DFT results

glassy HfF4, reaction HfH3* + F* + SiH4(g) → HfH4* + SiH3F(g) at a top Hf atom (originally bonded to 6 F), 1.39 nm² cell by RPBE//r²SCAN+rVV10 (remark: not checked against measurements; includes a rearrangement of the surface; one site of one small amorphous model) → reaction energy of ligand uptake 1.13 eV